Simulation summary

Q: What does HSE give for an In atom (bonded to 4 O at 2.02 to 2.08 Å; 2.1 Å from the defect's centre; 3.7 Å into the amorphous In2O3 from the interface) at an O vacancy with added 2 H (charge +4; 5.2 Å into the amorphous In2O3 from the interface) in a stack of a-HfO2/a-In2O3 stack (remark: one small model of the interface; includes a wider rearrangement of the stack; an unsure alignment; the passivant doesn't stay bonded at the defect)?
A: The intrinsic-atomic-orbital (IAO) charge of In (ground state) is 1.21 e.